DFT results

Task: estimate the DFT-LDA result for Zn5S2Se2Te (R3m) (+1.5% biaxial strain in the (10-10) plane).
Answer: volume 22.0 Å³/atom

Task: estimate the GGA-PBEsol result for Pb3S2Se (C2/c) (-2.4% biaxial strain in the (001) plane).
Answer: volume 26.0 Å³/atom

Q: What does GGA-PBEsol give for sodium thioarsenate (I-43m)?
A: The volume is 21.3 Å³/atom.

Task: estimate the PET-OMAD-S (machine-learned potential) result for Ga4P2AsSb (I-42m).
Answer: volume 22.6 Å³/atom